{"formula": "BaMoO₃(100) (Pm-3m)/HfSiO₄(110) (I4₁/amd) stack", "xc": "r²SCAN+rVV10 with HSE06 band edges", "remark": "this method failed a lab check: a barrier's change between two metals on one substrate", "electron barrier [eV]": 2.20, "hole barrier [eV]": 5.09}
{"formula": "PtP₂(110) (Pa-3) covered by Nb₃S₄(10-10) (P6₃/m)", "xc": "r²SCAN+rVV10", "shortest distance across [Å]": 2.16, "interface dipole [eV]": -1.45}
{"formula": "Si(001)/TiN(001) heterointerface with In atoms occupying Si sites", "case": "1.35×10¹⁴ cm⁻²", "xc": "DFT-HSE06", "remark": "an idealized interface; the same calculation in r2SCAN failed its lab check", "segregation energy (from the interior of Si) [eV]": -1.87}
{"formula": "WS₂(0001) (P6₃/mmc)/GeTe(111) (Fm-3m) heterojunction", "xc": "r²SCAN+rVV10 with HSE06 band edges", "valence offset (film less substrate) [eV]": -1.04, "conduction offset (film less substrate) [eV]": 0.18}
{"formula": "Ir(111) (Fm-3m)/MgTa₂O₆(101) (P4₂/mnm) stack", "xc": "r²SCAN+rVV10 with HSE06 band edges", "remark": "this method failed a lab check: a barrier's change between two metals on one substrate", "electron barrier [eV]": 1.06, "hole barrier [eV]": 3.38}
{"formula": "VP₄ deposited on β-Ga₂O₃(001)", "xc": "DFT-r2SCAN", "interface energy [J/m²]": 1.08}
{"formula": "BaSe(100) (Fm-3m)/YOF(0001) (R-3m) heterojunction", "xc": "r²SCAN+rVV10 with HSE06 band edges", "valence offset (film less substrate) [eV]": 2.86, "conduction offset (film less substrate) [eV]": -1.13}
{"formula": "InSe(0001) (P6₃/mmc) covered by ScAl₃(100) (Pm-3m)", "xc": "r²SCAN+rVV10", "remark": "this method failed a lab check: work of separation", "work of separation [J/m²]": 0.73}
{"formula": "largely disordered WY on amorphous HfO2 with 2 O/nm² between them", "xc": "r²SCAN with HSE06 band edges", "remark": "a learned potential made the glass; doubtful", "hole barrier [eV]": 4.523}
{"formula": "Ag₂BaGeS₄(001) (I-42m)/CsPbF₃(100) (Pm-3m) heterojunction", "xc": "r²SCAN+rVV10 with HSE06 band edges", "valence offset (film less substrate) [eV]": 0.86}
{"formula": "MgAl2Se4 on WSi2N4", "xc": "r²SCAN+rVV10", "binding energy [meV/Å²]": 15.67, "spacing [Å]": 3.357, "interface dipole [eV]": 0.07}
{"formula": "TiSb deposited on 6H-SiC(0001)", "xc": "DFT-r2SCAN", "interface energy [J/m²]": 1.44}
{"formula": "Cu(111)/Hf-terminated aluminium diboride-structured HfB₂(0001) interface", "xc": "r²SCAN+rVV10", "work of separation [J/m²]": 4.26, "work of adhesion (at most twice the metal's surface energy) [J/m²]": 3.71, "contact angle [degrees]": 0, "spacing [Å]": 2.26}
{"formula": "β-Al1.25In0.25Ga0.5O3/β-Al0.25Ga1.75O3 on β-Al1.25In0.25Ga0.5O3(010)", "xc": "a dielectric-dependent hybrid + SOC", "electron barrier from the first layer into the second [eV]": -0.486, "theoretical first layer's gap [eV]": 6.031, "theoretical second layer's gap [eV]": 5.378}
{"formula": "AlInAs₂(112) (P-4m2) [zincblende (110)]/Ba₂ZrS₄(001) (I4/mmm) heterojunction", "xc": "r²SCAN+rVV10 with HSE06 band edges", "valence offset (film less substrate) [eV]": 0.92, "conduction offset (film less substrate) [eV]": 0.95}
{"formula": "ZrGe deposited on 6H-SiC(0001)", "xc": "DFT-r2SCAN", "interface energy [J/m²]": 1.91}